Simulation summary

GGA-PBEsol run on AlB2-type ScB2, point defect O_B, substituted fraction x = 1/16 finished: energy of substitution = -0.61 eV
r²SCAN run on tetragonal MgZn4Te5 in I-4m2, point defect Al_Zn (site 1 of 2), substituted fraction x = 1/12 finished: energy of substitution = 1.54 eV